First-principles data

Q: What does HISS give for La₃Ta₂N₆ (101) [I4/mmm, tetragonal] (7.9 Å thin film)?
A: The electron affinity is 1.91 eV.

Q: What does DFT (r2SCAN) give for a neutral magnesium-on-lanthanum antisite (Mg(La)) in Mg₂LaAg [F-43m, cubic] (vs. pure elements, 64 atoms/cell)?
A: The formation enthalpy is 1.36 eV.

Q: What does vdW-DF2 give for a sheet of AsSe2 [C2/m] (2 layers)?
A: The electron affinity is 4.52 eV.

Q: What does DFT (PBEsol) give for Rh₂Al₂Ge [C2/m, monoclinic]?
A: The V/N is 15.3 Å^3/atom.

Q: What does vdW-DF2 give for Cu₂HgSiTeS₃ [Cm, monoclinic]?
A: The formation energy from the elements is -0.34 eV atom⁻¹.

Task: estimate the optPBE-vdW result for 1T-SiTe₂ [P-3m1, trigonal].
Answer: D(E) averaged from about 0.4 eV below to about 0.4 eV above EF 0.507 states/eV per atom

As measured, undoped As2Te3 (C2/m) has a band gap of 1.0 eV (298 K).
Q: What does hybrid DFT (HSE06) give for a silver atom occupying a tellurium lattice site (Ag(Te)) (site 3 of 3) in α-As₂Te₃ (substituted fraction x = 1/18)?
A: The calculated widest gap in the density of states around EF is 0.265 eV and the calculated gap between the highest occupied and lowest unoccupied levels is 0.000 eV.

Task: estimate the DFT (r2SCAN) result for LaZn3Si [I4mm].
Answer: unit-cell edge length a 4.198 Å and lattice parameter c 10.64 Å

Task: estimate the HISS result for Au (311) [Im-3m, cubic] (12.2 Å thin film).
Answer: D(E) averaged from about 0.2 eV below to about 0.2 eV above EF 0.222 states/eV per atom

Task: estimate the MACE-MPA-0+D3(BJ) (machine-learned potential) result for a neutral missing sulfur atom (V(S)) (site 3 of 5) in ordered Hf₀.₈Ti₀.₂S₂ [P-3m1, trigonal] (vs. pure elements, 45 atoms/cell).
Answer: formation enthalpy 3.61 eV

Task: estimate the DFT (r2SCAN) result for Au₃Sn₂Sb₂ (110) [C2/m, monoclinic] (4.0 Å thin film).
Answer: work function 4.33 eV

Task: estimate the DFT (PBEsol) result for a germanium atom occupying an antimony lattice site (Ge(Sb)) in BaSrSbI [R3m, rhombohedral] (substituted fraction x = 1/7).
Answer: total spin moment ms of the cell 1 Bohr magnetons and largest local spin magnetic moment μ_spin 0.125 Bohr magnetons

Q: What does optPBE-vdW give for the (100) surface of HfNb2VC4 [I4/mmm] (11.1 Å film) (remark: doubtful: it includes the strain energy of another functional's geometry)?
A: The γ_surf is 1.61 J m-2.

Task: estimate the hybrid DFT (HSE06) result for a (110) film of Ru4CuAl5 (about 9 Å thick ({310} on the underlying cubic axes)).
Answer: D(E) averaged from about 0.2 eV below to about 0.2 eV above EF 0.312 states/eV per atom

Q: What does PET-OMat-S (machine-learned potential) give for Ca₂Ag (10-10) [P-62m, hexagonal] (14.1 Å thin film)?
A: The γ_surf is 0.40 J m-2.

Q: What does DFT (r2SCAN) give for Pt2Fe2NiSi2 [Cm]?
A: The V/N is 12.9 Å^3/atom.